First-principles data

[DFT (PBEsol)] NdCd (Pm-3m) (remark: 4f moments left out): magnetic moment = 0.0 Bohr magnetons per atom